DFT results

Task: estimate the DFT (r2SCAN) result for Ti on the In site (Ti_In) in wurtzite InN (charge +1).
Answer: distance between Ti and its 4 nearest N neighbours 1.96 Å and Ti–N bond-stretching stiffness for each of the 4 N atoms closest to Ti 9.2 eV/Å²